Q: What does DFT-HSE06 give for a lead-on-antimony substitution in SbFeO3 (R3c) (sublattice concentration 1/6) (remark: doubtful)?
A: The net spin moment of the cell is 0.500 μB and the largest spin moment on one atom is 4.112 μB.

Q: What does PBE+D3(BJ) give for a sheet of WTaSe4 (Pmmn) (2L)?
A: The mean distance to the nearest neighbour is 2.553 Å, the height between the outermost atoms is 9.752 Å and the mean spacing of the layers is 6.324 Å.

Q: What does DFT-PBEsol give for a (111) film of Au (ca. 12 Å thick, outermost gold exchanged for silver)?
A: The density of states within about 0.2 eV of the Fermi level is 0.291 states/eV per atom.

Task: estimate the MACE-MPA-0 (machine-learned potential) result for GeSnO4 (C2).
Answer: volume 19.9 Å³/atom

Task: estimate the PBE+SOC result for a sheet of Sc3BiSe2TeS3 (remark: doubtful).
Answer: ionization energy 5.98 eV

Task: estimate the DFT (LDA) result for the Sn2CuPt (10-10) surface (P-3m1) (thickness t = 3.5 Å) (remark: doubtful: the k-mesh, or the interpolation on it, may be too coarse).
Answer: density of states within about 0.2 eV of the Fermi level 0.421 states/eV per atom

Q: What does DFT-PBEsol give for the (0001) surface of ilmenite-type MgSnO3 (R-3) (9.4 Å film)?
A: The electron affinity is 3.13 eV.

Task: estimate the DFT-r2SCAN result for the neutral oxygen interstitial in Rb2SbCl6 (Fm-3m) (supercell size: 36 atoms, reference: pure elements).
Answer: formation energy 0.36 eV

Task: estimate the PET-OMat-S+D3(BJ) (machine-learned potential) result for NiLuP (F-43m).
Answer: formation energy -1.04 eV/atom

Q: What does DFT-r2SCAN give for TlAgTiMg (F-43m)?
A: The density of states at the Fermi level is 0.653 states/eV per atom.

Q: What does MACE-MPA-0 (machine-learned potential) give for a neutral Pd vacancy in Pt3PdSi4 (Pm) (32-atom cell, from the pure elements)?
A: The formation energy is 1.71 eV.

Task: estimate the DFT-PBE result for the Sn2Cu2Ag (100) surface (C2/m) (thickness t = 11.6 Å) (remark: doubtful).
Answer: density of states within about 0.2 eV of the Fermi level 0.359 states/eV per atom

Task: estimate the DFT (LDA) result for Sn2InAlCu2O8 (C2/m).
Answer: density of states within about 0.4 eV of the Fermi level 0.234 states/eV per atom, largest spin moment on one atom 0.000 μB and energy of mixing from CuInSnO4 and CuAlSnO4 in the Imma structure 7.466 meV/atom

Task: estimate the PBE+D3 result for Ga substituting for Sn (site 1 of 3) in Sn3GeO8 (P2) (1 in 6).
Answer: net spin moment of the cell 1 μB and largest spin moment on one atom 0.175 μB

Task: estimate the HSE06@PBE result for a neutral O vacancy (site 4 of 4) in Mg5ZnO6 (P-6m2) (36-atom cell).
Answer: calculated widest gap near the Fermi level 3.346 eV and calculated gap between filled and empty levels 3.346 eV

Task: estimate the PET-OMAD-S (machine-learned potential) result for the AuPd (100) surface (P4/nmm) (thickness t = 8.6 Å).
Answer: surface energy 1.61 J/m2